| Crystal | Case | Method | Remark | Result |
|---|---|---|---|---|
| OH-terminated α-cristobalite SiO2(101) with 4.9 single Si-OH groups per nm² | band of the bend of OH bonded to Hf and Si (mixed with the bend of OH bonded to Si; motion of the slab's own bonds; the higher in wavenumber of 2 such; 2 modes per cell) at the reacting site before the step Hf-O-H* + HfCl4 → Hf-O-HfCl3* + HCl (earlier: HfCl4 binds at O-H and loses Cl as HCl, then H2O replaces the grafted group's Cl with OH, releasing HCl (three times)), in-plane cell area of 1.6 nm² | DFT-PBEsol | not checked against measurements | IIR per cell (E ⊥ surface) 270 km/mol |
| reactant-side complex (gas-phase ligand exchange, Al(CH3)2Cl + SiH3N(CH3)2 → Al(N(CH3)2)(CH3)2 + SiH3Cl) | calculated as a singlet | r²SCAN-D4//ωB97X-D3(BJ) | not checked against measurements | enthalpy relative to the separated reactants at 298 K -109.4 kJ/mol |